Calculated properties

| Compound | Symmetry | Theory | Shear modulus of elasticity [GPa] | Young's modulus of elasticity [GPa] |
|---|---|---|---|---|
| trigonal BeB₂C₂ | P3̄m1, trigonal | DFT-r2SCAN | 84 | 204 |
| hexagonal Co₅Ni | P6̄2m, hexagonal | DFT-r2SCAN | 88 | 234 |
| C15 ScNi₂ | - | DFT-r2SCAN | 68 | 178 |
| monoclinic magnesium scandium sulfide | Cm, monoclinic | DFT-r2SCAN | 45 | 114 |